an α-In2Se3-type monolayer of AlGaSe3 (Se-Al-Se-Ga-Se from the bottom), the polar form is the one with its fourfold metal below, uniform polarization reversal at fixed lattice, starting with the fourfold metal below and sixfold above, s is the path length over all atoms | r²SCAN+rVV10 (remark: not checked against measurements) | electrostatic potential step at s = 0.35 Å (vacuum above minus below) -1.36 V | electrostatic potential step at s = 0.68 Å (vacuum above minus below) -1.20 V | electrostatic potential step at s = 1.02 Å (vacuum above minus below) -0.97 V | electrostatic potential step at s = 1.35 Å (vacuum above minus below) -0.70 V | electrostatic potential step at s = 1.69 Å (vacuum above minus below) -0.46 V | electrostatic potential step at s = 2.11 Å (vacuum above minus below) -0.19 V